YMgRhAu in F-43m | r²SCAN | orbital-resolved DOS at EF for Y 4d (eV⁻¹ per Y atom): 0.86 | orbital-resolved DOS at EF for Rh 4d (eV⁻¹ per Rh atom): 0.57 | orbital-resolved DOS at EF for Au 5d (eV⁻¹ per Au atom): 0.077
FrZnBi in P-6m2 | r²SCAN+rVV10 | orbital-resolved DOS at EF for Zn 3d (eV⁻¹ per Zn atom): 0.002 | orbital-resolved DOS at EF for Bi 6s (eV⁻¹ per Bi atom): 0.001 | orbital-resolved DOS at EF for Bi 6p (eV⁻¹ per Bi atom): 0.052
NiPd2Pt in P4/mmm | r²SCAN | orbital-resolved DOS at EF for Ni 3d (eV⁻¹ per Ni atom): 1.94 | orbital-resolved DOS at EF for Pd 4d (eV⁻¹ per Pd atom): 1.03 | orbital-resolved DOS at EF for Pt 5d (eV⁻¹ per Pt atom): 0.92
cubic perovskite SrTaO3 | r²SCAN | orbital-resolved DOS at EF for Sr 4d (eV⁻¹ per Sr atom): 0.065 | orbital-resolved DOS at EF for Ta 5d (eV⁻¹ per Ta atom): 0.89 | orbital-resolved DOS at EF for O 2p (eV⁻¹ per O atom): 0.046